Simulation summary

- WBa2TeO8 (space group I-4, tetragonal): GGA-PBE (remark: doubtful: it includes the strain energy of another functional's geometry) energy of mixing from BaWO4 and BaTeO4 in the I41/a structure 1.278 meV/atom